DFT results

With r2SCAN, we obtain for Ni<sub>4</sub>Pt<sub>5</sub>Co<sub>4</sub> in I4/m, No. 87 an E<sub>form</sub> of -0.1 eV/atom.
With r2SCAN, we obtain for Sn<sub>3</sub>Ge<sub>4</sub> in C2/m, No. 12 a minimum interatomic distance excluding H atoms of 2.472 Å.
Calculations on a (010) surface slab of Mg<sub>2</sub>BN<sub>2</sub>Br (about 10 Å thick, with Ga for the outermost B) with HSE06 yield a calculated lowest direct bandgap of 3.024 eV.
With MS-PBEl, we obtain for a neutral S-on-Se antisite (S<sub>Se</sub>) (site 1 of 3) in W<sub>3</sub>TaS<sub>5</sub>Se<sub>3</sub> in Cm, No. 8 (24-atom cell, from the pure elements) (remark: doubtful: it includes the strain energy of another functional's geometry) an energy of formation of -0.3 eV.
With r2SCAN, we obtain for the (010) surface of Ba2SiO4 in P21/m (11.4 Å film) a CBM depth below vacuum of 1.2 eV.
Calculations on a neutral Hf-on-Sr antisite (Hf<sub>Sr</sub>) in SrHfO<sub>3</sub> (strontium hafnate) in R-3c, No. 167 (40-atom cell) with evGW@r²SCAN yield a calculated largest E<sub>g</sub> near the Fermi energy of 3.462 eV and a calculated HOMO-LUMO energy gap ΔE<sub>HL</sub> of 2.833 eV. In experiments on undoped SrHfO3 (cubic perovskite, Pm-3m), the band gap is 6.1 eV.
With SevenNet-0 (machine-learned potential), we obtain for CuAcF<sub>6</sub> in R-3m, No. 166 an E<sub>form</sub> of -2.8 eV/atom.
Calculations on the post-perovskite calcium stannate(110) surface (6.0 Å film) with HSE06 yield a calculated lowest direct bandgap of 3.454 eV.